Simulation summary

At the DFT (r2SCAN) level, P substituting for Co at the Σ5 (310)[001] symmetric tilt grain boundary in fluorite CoSi2 (1.12 solute atoms per nm²) (remark: a lower structure may exist) shows a shortest P–Co interatomic distance of 2.25 Å, a shortest P–Si interatomic distance of 2.38 Å, a Q_Bader of solute P of -0.74 e and an extra boundary-normal displacement of the grains compared with the clean boundary (positive = expansion) of 0.02 Å.